First-principles data

gas-phase dissociative ionization e⁻ + SiF3(hmds) → SiF2(hmds) + F⁺ + 2 e⁻, hmds: bis(trimethylsilyl)amido by PBE0-D3(BJ)//ωB97X-D3(BJ) (remark: not checked against measurements) => thermodynamic threshold energy at 0 K 24.20 eV
gas-phase dissociative ionization e⁻ + MgCp(SiMe3) → MgCp⁺ + SiMe3 + 2 e⁻ by PBE0-D3(BJ)//ωB97X-D3(BJ) (remark: not checked against measurements) => thermodynamic threshold energy at 0 K 8.98 eV
the gas-phase dissociative electron attachment e⁻ + BCl2(NC4H8) → BCl(NC4H8) + Cl⁻, ligand: pyrrolidino by ωB97M-V//ωB97X-D3(BJ) (remark: not checked against measurements) => thermodynamic threshold energy at 0 K 1.72 eV
the gas-phase dissociative ionization e⁻ + Co(CO)2(NO)(PMe3) → Co(CO)(NO)(PMe3)⁺ + CO + 2 e⁻ by PBE0-D3(BJ)//ωB97X-D3(BJ) (remark: not checked against measurements) => thermodynamic threshold energy at 0 K 8.00 eV
the gas-phase dissociative electron attachment e⁻ + TiCl4(NCMe) → TiCl4⁻ + MeCN, NCMe: acetonitrile by CCSD(T)//ωB97X-D3(BJ) (remark: not checked against measurements; some of this molecule's thresholds have a large triples correction) => thermodynamic threshold energy at 0 K -2.33 eV
gas-phase dissociative ionization e⁻ + Te(NEt2)(OH) → Te(NEt2) + OH⁺ + 2 e⁻ by B2GP-PLYP-D3(BJ)//ωB97X-D3(BJ) (remark: not checked against measurements) => thermodynamic threshold energy at 0 K 15.58 eV
gas-phase ion-pair formation e⁻ + MoMe6 → MoMe5⁺ (rearranged) + CH3⁻ + e⁻ by CCSD(T)//ωB97X-D3(BJ) (remark: not checked against measurements) => thermodynamic threshold energy at 0 K 7.74 eV
gas-phase dissociative electron attachment e⁻ + ScCp2H → ScCpH⁻ + Cp by r2SCAN-D4//ωB97X-D3(BJ) (remark: not checked against measurements; a ground state's spin is unsure) => thermodynamic threshold energy at 0 K 3.82 eV
the gas-phase dissociative electron attachment e⁻ + MnCp(CO)2(N2) → Mn(CO)2(N2) + Cp⁻ by PBE0-D3(BJ)//ωB97X-D3(BJ) (remark: not checked against measurements; the double hybrid and the other functionals disagree) => thermodynamic threshold energy at 0 K 2.28 eV
gas-phase dissociative electron attachment e⁻ + BCpMe2 → BCpMe + CH3⁻ by PBE0-D3(BJ)//ωB97X-D3(BJ) (remark: not checked against measurements) => thermodynamic threshold energy at 0 K 3.92 eV
gas-phase ion-pair formation e⁻ + CrO2(OH)(OiPr) → CrO2(OH)⁻ + OiPr⁺ (rearranged) + e⁻ by PBE0-D3(BJ)//ωB97X-D3(BJ) (remark: not checked against measurements; the double hybrid and the other functionals disagree) => thermodynamic threshold energy at 0 K 5.94 eV
the gas-phase dissociative electron attachment e⁻ + MnCp(CO)(SMe2) → Mn(CO)(SMe2)⁻ (rearranged) + Cp by r2SCAN-D4//ωB97X-D3(BJ) (remark: not checked against measurements) => thermodynamic threshold energy at 0 K 0.84 eV
gas-phase ion-pair formation e⁻ + GaH2(hmds) → GaH(hmds)⁺ + H⁻ + e⁻, hmds: bis(trimethylsilyl)amido by PBE0-D3(BJ)//ωB97X-D3(BJ) (remark: not checked against measurements) => thermodynamic threshold energy at 0 K 8.47 eV